Compound & System & Theory & Remark & Quadrupole coupling C_Q of ¹⁷O [MHz] & Field-gradient asymmetry η \\
\hline
InGaZnO$_4$ (amorphous) & O atom (bonded to 2 In, 1 Ga and 1 Zn; 3.29 Å from the defect) at an O vacancy (charge +2; the missing O was bonded to 1 Ga and 3 Zn; nearest metals Zn at 2.1 Å, Zn at 2.6 Å, Zn at 2.7 Å, Ga at 2.9 Å and In at 3.5 Å) & r2SCAN & such values missed their lab check; a learned potential made the glass & 2.49 & 0.72 \\